DFT results

Within r2SCAN+rVV10 with HSE06 band edges, a Nb$_{2}$B$_{3}$(010)/magnesium chloride (0001) stack (remark: this method failed a lab check: a barrier's change between two metals on one substrate) is found to have an electron barrier of 0.301 eV and a hole barrier of 6.70 eV.

a tantalum(100)/monoclinic hafnium oxide (11$\bar{1}$) stack was studied in r2SCAN+rVV10, where its shortest distance across equals 2.14 Å and its interface dipole equals 0.293 eV.

the a-Al$_{2}$O$_{3}$–Os$_{3}$Ti interface was studied in r2SCAN (remark: a learned potential made the glass), where its work function of the parted electrode equals 3.97 eV and its unrelaxed work of separation equals 2.73 J/m².

the (100) Co1 Fe4 Mn1 Rh2 surface (space group P4/nmm, #129) was studied in r2SCAN, where its work function equals 4.63 eV.

monolayer platinum diselenide supported on graphite was studied in r2SCAN+rVV10 with HSE06 band edges (remark: this method failed a lab check: a barrier's change between two contacts, against spectra), where its electron barrier equals 0.511 eV and its hole barrier equals 1.23 eV.

an antimony trisulfide (100)/bismuth sulfide (100) stack was studied in r2SCAN+rVV10, where its work of separation equals 0.517 J/m², its shortest distance across equals 3.26 Å and its interface dipole equals 0.00176 eV.

Within r2SCAN, Ca1 Mn2 O6 Sr1 (space group P2$_{1}$/m, #11) is found to have a magnetic moment of 0.00 μB/atom.

Im-3m Ta(111) on Fd-3m Ge(111), fit 2 was studied in r2SCAN+rVV10 (remark: this method failed a lab check: work of separation), where its work of separation equals 3.92 J/m².

a silver(111)/barium fluoride (111) stack was studied in r2SCAN+rVV10 (remark: this method failed a lab check: work of separation), where its work of separation equals 0.425 J/m².

Within r2SCAN+rVV10, B12 Be1 N2 (space group C2/c, #15) is found to have a volume of 7.1 Å³/atom.

Within r2SCAN, the (01-11) surface of K2BaCaNb2O8 (space group P-3m1) is found to have a surface energy of 0.54 J/m2.

HfS3 on MoTeSe was studied in HSE06 with r2SCAN's spin-orbit shift, where its calculated lower sheet's gap equals 1.59 eV and its calculated upper sheet's gap equals 1.94 eV.

a film of beryllium oxide (10$\bar{1}$0) on zinc cyanamide (100) was studied in r2SCAN+rVV10 with HSE06 band edges, where its valence offset (film less substrate) equals -1.16 eV and its conduction offset (film less substrate) equals 3.51 eV.

Within r2SCAN+rVV10 with HSE06 band edges, a ruthenium dioxide (100)/sodium telluride (111) stack, lattice match 2 (remark: this method failed a lab check: a barrier's change between two metals on one substrate) is found to have an electron barrier of 1.96 eV and a hole barrier of 0.757 eV.

Fm-3m Al(100) on Pnma CaZrO3(010) was studied in r2SCAN+rVV10, where its shortest distance across equals 1.85 Å and its interface dipole equals 1.59 eV.

Within r2SCAN+rVV10 with HSE06 band edges, a film of ε-GaSe(0001) on bismuth oxyselenide (112), lattice match 2 is found to have a valence offset (film less substrate) of -0.251 eV and a conduction offset (film less substrate) of 0.581 eV.

a film of bismuth oxybromide (001) on neodymium disulfide (100) was studied in r2SCAN+rVV10 with HSE06 band edges (remark: 4f levels left out), where its valence offset (film less substrate) equals -2.15 eV and its conduction offset (film less substrate) equals -0.368 eV.

Within r2SCAN, B5 Be1 Zr3 (space group P$\bar{6}$2m, #189) is found to have a magnetic moment of 0.00 μB/atom.

Within r2SCAN+rVV10, a film of titanium aluminide (101) on TiO2-terminated strontium titanate (001) (cubic perovskite type) is found to have a spacing of 1.40 Å.

Cd1 F1 P1 Sr1 (space group P4/nmm, #129) was studied in an estimate of the branch point (r2SCAN+rVV10), where its height of the branch point above the valence-band top equals 0.02 eV.

the gallium arsenide/In$_{x}$Al$_{1-x}$P (x = 0.5) interface grown on In$_{0.5}$Al$_{0.5}$P(001) was studied in HSE06 with spin–orbit coupling, where its electron barrier from the first layer into the second equals 0.158 eV, its hole barrier from the first layer into the second equals 0.783 eV, its calculated first layer's gap equals 1.25 eV and its calculated second layer's gap equals 2.19 eV. Measurements on the interface of GaAs with In0.5Al0.5P find a conduction band offset of 0.31 eV (In0.5Al0.5P's edge is the higher) and a valence band offset of 0.62 eV (GaAs's edge is the higher).

a gold(110)/aluminum nitride (11$\bar{2}$0) stack, lattice match 2 was studied in r2SCAN+rVV10 (remark: this method failed a lab check: work of separation), where its work of separation equals 1.45 J/m².

monolayer indium monoselenide supported on ruthenium dioxide (110) was studied in r2SCAN+rVV10, where its unrelaxed work of separation equals 0.385 J/m², its spacing equals 2.27 Å, its work function of the contact equals 5.46 eV and its change of vacuum level on adding the sheet equals -0.256 eV.

Within r2SCAN+rVV10 with HSE06 band edges, P63mc CdBr2(0001) [4H polytype] on P63/mmc MnTe(0001), fit 2 is found to have a valence offset (film less substrate) of -2.37 eV and a conduction offset (film less substrate) of 0.448 eV.

a film of magnesium selenide (100) on magnesium telluride (10$\bar{1}$0), lattice match 2 was studied in r2SCAN+rVV10 with HSE06 band edges, where its valence offset (film less substrate) equals -0.178 eV and its conduction offset (film less substrate) equals -0.754 eV.

a gadolinium orthogallate (110)/hexagonal molybdenum disulfide (0001) stack was studied in r2SCAN+rVV10, where its work of separation equals 0.383 J/m², its shortest distance across equals 2.89 Å and its interface dipole equals 0.0523 eV.

Within r2SCAN+rVV10 with HSE06 band edges, a film of magnesium oxide (100) on barium magnesium fluoride (010) is found to have a valence offset (film less substrate) of 4.17 eV and a conduction offset (film less substrate) of 1.40 eV.

a molybdenum disilicide (001)/AlGaN$_{2}$(010) [wurtzite (10-10)] stack was studied in r2SCAN+rVV10 with HSE06 band edges (remark: this method failed a lab check: a barrier's change between two metals on one substrate), where its electron barrier equals 1.56 eV and its hole barrier equals 2.83 eV.

Within r2SCAN+rVV10, two-layer black phosphorus (remark: this method failed a lab check: normal stiffness) is found to have a normal stiffness of 81.5 GPa/nm.

a vertical WSSe/molybdenum ditelluride heterostructure of monolayers was studied in r2SCAN+rVV10 with HSE06 band edges (remark: this method failed a lab check: barrier for holes), where its hole barrier from the lower sheet into the upper equals 0.160 eV.

Within r2SCAN, beryllium in contact with indium arsenide (110) is found to have an interface energy of 1.70 J/m².

Within r2SCAN+rVV10, monolayer ZrNCl on TaS2 is found to have a unrelaxed work of separation of 0.242 J/m², a spacing of 3.29 Å, a work function of the contact of 6.12 eV and a change of vacuum level on adding the sheet of -0.119 eV.